Calculated properties

tetragonal BaTiO3 (P4mm), Pd on Ba's site by r2SCAN with HSE06 band edges (remark: the perfect host is probably unstable at 0 K; such peaks were too low in GaN) => Eem (radiative e⁻ capture, initial charge +1) 1.25 eV
single Sn atom adsorbed at a close-packed step of Ag(100) by transition-state theory on r2SCAN+rVV10 (remark: this method missed its lab check on barriers; the prefactor is assumed, and may be tenfold off) => exchange rate per path for step descent at 25 °C 3.4e+06 s⁻¹, exchange rate per path for step descent at 100 °C 5e+07 s⁻¹, exchange rate per path for step descent at 250 °C 1.1e+09 s⁻¹, exchange rate per path for step descent at 400 °C 5.9e+09 s⁻¹